Computed values

- Ca5Ge3 (I4/mcm), r2SCAN structure: LAK + Boltzmann transport with a constant mean free path (remark: the same calculation in r2SCAN missed its lab check; the structure isn't fully relaxed; its Fermi surface is small, so slight doping could change this greatly) apparent carrier density 1/(e·abs(⟨R_H⟩)) at 295 K 0.418 ×10²² cm⁻³, carrier Hall mobility normalised to a mean free path of 1 nm at 295 K 0.769 cm²/Vs
- LaAuSn (P63mc), r2SCAN structure: r2SCAN + Boltzmann transport with a constant mean free path (remark: this method missed its lab check; its Fermi surface is small, so slight doping could change this greatly) apparent carrier density 1/(e·abs(⟨R_H⟩)) at 295 K 0.0675 ×10²² cm⁻³, carrier Hall mobility normalised to a mean free path of 1 nm at 295 K 3.42 cm²/Vs
- LuPdGa2 (Cmcm, orthorhombic), r2SCAN structure, axes a < c < b: r2SCAN + spin-orbit coupling + Boltzmann transport with a constant mean free path (remark: the same calculation in r2SCAN missed its lab check) apparent carrier density 1/(e·abs(⟨R_H⟩)) at 295 K 1.53 ×10²² cm⁻³, carrier Hall mobility normalised to a mean free path of 1 nm at 295 K 2.65 cm²/Vs
- ZrNi4P2 (P42/mnm, tetragonal), r2SCAN structure: LAK + Boltzmann transport with a constant mean free path (remark: the same calculation in r2SCAN missed its lab check) apparent carrier density 1/(e·abs(⟨R_H⟩)) at 295 K 9.60 ×10²² cm⁻³, carrier Hall mobility normalised to a mean free path of 1 nm at 295 K 0.542 cm²/Vs